{"compound": "zinc-blende BeSe", "space_group": "F-43m", "system": "I substituting for Se, 3.7% I", "method": "HSE06", "calculated largest eigenvalue gap in the neighborhood of the Fermi level [eV]": 3.427, "calculated E_gap (HOMO-LUMO) [eV]": 0.000, "experimental value": "undoped BeSe (adamantine, F-43m): band gap 4.3 eV (300 K)"}
{"compound": "InGa5P5As", "space_group": "Cm", "system": "substitutional Sn impurity at the P site (Sn_P) (site 5 of 5), 1 in every 15 substituted", "method": "HSE06", "calculated largest eigenvalue gap in the neighborhood of the Fermi level [eV]": 0.490, "calculated E_gap (HOMO-LUMO) [eV]": 0.000}